crystal	space group	system	method	remark	result
TiAl3-type TaGa3	-	(112) surface	r²SCAN	-	adsorption energy of H by r2SCAN -0.48 eV
Ac3Pt4Ga4	Immm	(114) surface	r²SCAN	-	adsorption energy of H by r2SCAN -0.44 eV; adsorption energy of O by r2SCAN -2.12 eV; adsorption energy of H less that of O by r2SCAN 1.68 eV
Ag2Al3	Immm	(110) surface	r²SCAN	-	adsorption energy of H by r2SCAN 0.161 eV; adsorption energy of CO by r2SCAN -0.51 eV; adsorption energy of H less that of CO by r2SCAN 0.67 eV
Ca2Rh3Ge5	Ibam	(101) surface	r²SCAN	-	adsorption energy of H by r2SCAN -0.41 eV; adsorption energy of S by r2SCAN -1.34 eV; adsorption energy of H less that of S by r2SCAN 0.93 eV
LaMn2P2	I4/mmm	(001) surface	r²SCAN	-	adsorption energy of H by r2SCAN -0.98 eV; adsorption energy of O by r2SCAN -2.87 eV; adsorption energy of H less that of O by r2SCAN 1.89 eV
W2Mo3	I4/mmm	-	r²SCAN	-	adsorption energy of H by r2SCAN -0.84 eV; adsorption energy of S by r2SCAN -3.20 eV; adsorption energy of H less that of S by r2SCAN 2.36 eV
Chevrel-phase Mo3Se4	-	(10-11) surface, slab: large	r²SCAN	-	adsorption energy of H by r2SCAN 0.10 eV; adsorption energy of S by r2SCAN 0.02 eV; adsorption energy of H less that of S by r2SCAN 0.08 eV
Ru2WSi	P4/mmm	(110) surface, slab: large	r²SCAN	-	adsorption energy of H by r2SCAN -0.45 eV
NiTi2O5	Cmcm	(110) surface, slab: large	r²SCAN	-	adsorption energy of H by r2SCAN 0.33 eV
ScHfSb	I4/mmm	(001) surface, slab: large	r²SCAN	-	adsorption energy of H by r2SCAN -0.14 eV
orthorhombic nickel germanide	Pnma	(011) surface, slab: large	r²SCAN	-	adsorption energy of H by r2SCAN -0.19 eV; adsorption energy of S by r2SCAN -0.84 eV; adsorption energy of H less that of S by r2SCAN 0.64 eV
Nb2CAs MAX phase	P63/mmc	(10-10) surface	r²SCAN	-	adsorption energy of H by r2SCAN 0.038 eV
Ba5Ag2Au2	Cmce	(100) surface	r²SCAN	-	adsorption energy of H by r2SCAN -0.53 eV; adsorption energy of S by r2SCAN -2.70 eV; adsorption energy of H less that of S by r2SCAN 2.17 eV
MnNi9Ga2	P4/mmm	(113) surface	r²SCAN	-	adsorption energy of H by r2SCAN -0.79 eV; adsorption energy of Cl by r2SCAN -1.80 eV; adsorption energy of H less that of Cl by r2SCAN 1.01 eV
AuCu3-type UGe3	-	(111) surface	r²SCAN	-	adsorption energy of H by r2SCAN 0.32 eV; adsorption energy of S by r2SCAN -0.96 eV; adsorption energy of H less that of S by r2SCAN 1.28 eV
W2Ir3B5	P-6m2	slab: large	r²SCAN	−0.93 eV on another face	adsorption energy of H by r2SCAN -1.228 eV